{"formula": "transition state of the gas-phase ligand exchange Rh(acac)(cod) + SiH(CH3)3 → RhH(cod) + Si(CH3)3(OC(CH3)(CHC(CH3)(O)))", "case": "singlet path; acac: acetylacetonate, cod: 1,5-cyclooctadiene", "xc": "ωB97X-D3(BJ)", "Rh-O distance (breaking bond) [angstrom]": 2.11, "Rh-O Mayer bond order (breaking bond)": 0.38, "Si-H distance (breaking bond) [angstrom]": 1.62, "Si-H Mayer bond order (breaking bond)": 0.56, "incipient Rh–H bond distance [angstrom]": 1.67, "Rh–H Mayer bond order (forming bond)": 0.39}
{"formula": "gas-phase ligand exchange Rh(hfac)(CO)2 + SiH2Cl2 → RhCl(CO)2 + SiH2ClOC(CF3)(CHC(CF3)(O))", "case": "hfac: hexafluoroacetylacetonate", "xc": "ωB97X-D3(BJ)", "length of the reacting Rh–O bond in the first reactant [angstrom]": 2.05, "MBO(Rh–O) for the reacting bond in the first reactant": 0.74, "Rh Hirshfeld charge (first reactant) [e]": 0.25, "Si–Cl bond length (reacting bond, second reactant) [angstrom]": 2.04, "Mayer bond order of the reacting Si-Cl bond in the second reactant": 1.18, "Hirshfeld charge of the silicon atom in the second reactant [e]": 0.35}
{"formula": "gas-phase ligand exchange Rh(acac)(cod) + AlI3 → Rh(cod)I + Al(acac)I2", "case": "acac: acetylacetonate, cod: 1,5-cyclooctadiene", "xc": "ωB97X-D3(BJ)", "length of the reacting Rh–O bond in the first reactant [angstrom]": 2.05, "MBO(Rh–O) for the reacting bond in the first reactant": 0.70, "Rh Hirshfeld charge (first reactant) [e]": 0.34, "Al–I bond length (reacting bond, second reactant) [angstrom]": 2.43, "Mayer bond order of the reacting Al-I bond in the second reactant": 1.29, "Hirshfeld charge of the aluminum atom in the second reactant [e]": 0.35}